Computed values

According to HSE06, CuInAl₃GaS₈ (No. 160) has a formation energy of -0.97 eV per atom.

According to PBEsol, D022 MoNi3 (I4/mmm) has a formation energy of -0.10 eV per atom.

According to r²SCAN+D4, AlSb (Pa-3) has a formation energy of -0.12 eV per atom. As measured, AlSb (sphalerite, F-43m) has a formation enthalpy of -12.44 kcal/mol (298 K, extrapolated from 800 K with constant ΔCp, solid-electrolyte emf).

According to r²SCAN+rVV10, ZrSi2CGe2 (Imm2) (remark: doubtful: it includes the strain energy of another functional's geometry) has a formation energy of 0.08 eV per atom.

According to vdW-DF2, monoclinic Ba₂BiSbO₆ has a formation energy of -2.30 eV per atom.

According to LDA, CaGeTe2 (P4/mmm) has a formation energy of -0.90 eV per atom.

According to LDA, GeS2O8 (C2/m) has a formation energy of -1.48 eV per atom.

At the HSE06 level, Cd₂Zn₂SSe₃ (No. 156) (remark: doubtful: it includes the strain energy of another functional's geometry) shows a formation energy of -0.79 eV per atom.

At the optB88-vdW level, Ti₂Tl (No. 139) shows a formation energy of 0.02 eV per atom.

According to rSCAN, Ca₂ScC₃ (No. 71) has a formation energy of 0.08 eV per atom.

According to PET-MAD-S 1.6 (machine-learned potential), Ta₅Nb₃Pt₂ (No. 38) has a formation energy of -0.24 eV per atom.

According to PET-OMat-S (machine-learned potential), Si₄GeSn₃ (No. 215) has a formation energy of 0.14 eV per atom.

According to PBEsol, GaAl₂PAs₂ (No. 119) has a formation energy of -0.43 eV per atom.

At the r²SCAN+D3(BJ) level, InSeI (C2/m) shows a formation energy of -0.78 eV per atom.

According to r2SCAN, TaNbCo₃Ag (No. 160) has a formation energy of 0.31 eV per atom.

According to PBEsol, half-Heusler LiCdP (F-43m) has a formation energy of -0.47 eV per atom.